h-BN [#194], C dopant on a N site complexed with a C dopant on a B site, at the measured lattice, charge -1, spin 1/2, about C2v symmetry, nucleus: B with 3 N at 1.42 to 1.45 Å, 4.35 Å from the atom with the most spin, mean of 2 alike
functional: r2SCAN on HSE06 geometries
remark: in a test radical the isotropic part was over 25% off the all-electron value
¹¹B Fermi contact term A_iso: 2.36 MHz
¹¹B anisotropic hyperfine constant b (A∥ = a + 2b): 1.24 MHz